Calculated properties

With r²SCAN+SOC, we obtain for Pb3SnS4 (C2/m) (-1.5% biaxial strain in the (001) plane) a total energy per atom referenced to zero strain of 3.833 meV atom⁻¹ and an average in-plane normal stress (+ tensile, − compressive) of -1.631 GPa.

With PET-MAD-S 1.6 (machine-learned potential), we obtain for ferroelectric LiTaO3 (R3c, #161) (+0.8% isotropic strain within the (10-10) plane) a total energy per atom referenced to zero strain of 1.161 meV atom⁻¹ and an average in-plane normal stress (+ tensile, − compressive) of 2.240 GPa.

Calculations on Cu2ZnSiS4 (Pmn21) (+1.5% biaxial strain in the (001) plane) with r2SCAN meta-GGA yield a total energy per atom referenced to zero strain of 4.237 meV atom⁻¹ and an average in-plane normal stress (+ tensile, − compressive) of 2.475 GPa.

With MACE-MPA-0 (machine-learned potential), we obtain for LiSrZnF6 (P312, #149) ((0001) in-plane biaxial strain of +1.5%, no out-of-plane cell relaxation) a total energy per atom referenced to zero strain of 1.922 meV atom⁻¹ and an average in-plane normal stress (+ tensile, − compressive) of 1.408 GPa.

Calculations on zinc-blende CdS (F-43m, #216) (sheared by +4.5% between the [110] and [001] axes) with r2SCAN meta-GGA yield a total energy per atom referenced to zero strain of 4.156 meV atom⁻¹ and a tangential stress of 1.162 GPa.

Calculations on ZnMg3S3Se (R3m, #160) (+1% isotropic strain within the (11-20) plane) with SevenNet-l3i5+D3(BJ) (machine-learned potential) yield a total energy per atom referenced to zero strain of 1.328 meV atom⁻¹ and an average in-plane normal stress (+ tensile, − compressive) of 0.954 GPa.

With GFN1-xTB (tight binding), we obtain for GeBi2SeTe3 (R3m, #160) (+1.2% isotropic strain within the (11-20) plane) a total energy per atom referenced to zero strain of 2.123 meV atom⁻¹ and an average in-plane normal stress (+ tensile, − compressive) of 1.024 GPa.

With SevenNet-0 (machine-learned potential), we obtain for Pb3CdSe4 (C2/m, #12) (-0.75% isotropic strain within the (010) plane) a total energy per atom referenced to zero strain of 0.679 meV atom⁻¹ and an average in-plane normal stress (+ tensile, − compressive) of -0.525 GPa.